Arsenic at the oxygen position (AsO) in ceria (cerium(IV) oxide) [Fm-3m] was studied in r2SCAN (remark: this charge state isn't settled), where its arsenic Bader net charge at a total defect charge of -1 equals -0.63 e.
The arsenic interstitial (As_i) in zinc-blende gallium antimonide was studied in r2SCAN+rVV10, where its arsenic Bader net charge at a total defect charge of +1 equals -0.45 e and its arsenic Bader net charge at a total defect charge of -1 equals -0.68 e.
Within r2SCAN+rVV10, a neutral As atom on Si's site in hydrogen-terminated 4H-SiC(0001) surface (0.98 nm² cell) (remark: charges from the smooth valence density) is found to have a Bader charge of the As atom (in the top atomic layer, without that site's H) of 0.84 e.
The arsenic interstitial (As_i) in ordered Hf0.5Zr0.5O2 [P21] (an ordered alloy) was studied in r2SCAN (remark: the guest may have taken a host atom's site), where its arsenic Bader net charge at a total defect charge of -3 equals -1.30 e.
The arsenic interstitial (As_i) in YAG (yttrium aluminum garnet) was studied in r2SCAN (remark: this charge state isn't settled), where its arsenic Bader net charge at a total defect charge of +5 equals 2.80 e, its arsenic Bader net charge at a total defect charge of +3 equals 1.70 e, its arsenic Bader net charge at a total defect charge of +1 equals 0.44 e and its arsenic Bader net charge at a total defect charge of -1 equals -0.78 e.
Within r2SCAN, arsenic at the silicon position (AsSi) in β-molybdenum disilicide (remark: may be far off, from a poor partition) is found to have an arsenic Bader net charge at a total defect charge of +1 of -0.55 e.
Within r2SCAN, the arsenic interstitial (As_i) in ZnInGaO4 (indium gallium zinc oxide) [R3m] (remark: the guest may have taken a host atom's site) is found to have an arsenic Bader net charge at a total defect charge of +5 of 2.81 e.
Within r2SCAN, the arsenic interstitial (As_i) in cubic strontium titanium oxide [Pm-3m] is found to have an arsenic Bader net charge at a total defect charge of +5 of 2.65 e, an arsenic Bader net charge at a total defect charge of +3 of 1.69 e and an arsenic Bader net charge at a total defect charge of -1 of -0.06 e.
Within r2SCAN+rVV10, arsenic at the cadmium position (AsCd) in cadmoselite (cadmium selenide) is found to have an arsenic Bader net charge at a total defect charge of +2 of 0.67 e and an arsenic Bader net charge at a total defect charge of +1 of 0.68 e.
As on Zn's site in MgZnO2 [Pmc21] (an ordered alloy) was studied in r2SCAN, where its arsenic Bader net charge at a total defect charge of +3 equals 2.80 e and its arsenic Bader net charge at a total defect charge of +1 equals 1.72 e.
Within r2SCAN, interstitial As in zinc-blende AlP [F-43m] (remark: the guest may have taken a host atom's site) is found to have an arsenic Bader net charge at a total defect charge of +3 of 0.30 e.
Within r2SCAN, As on Hf's site in HfSiO4 [I41/amd] is found to have an arsenic Bader net charge at a total defect charge of +1 of 2.64 e, an arsenic Bader net charge at a total defect charge of -1 of 1.88 e, an arsenic Bader net charge at a total defect charge of -2 of 1.34 e and an arsenic Bader net charge at a total defect charge of -3 of 0.89 e.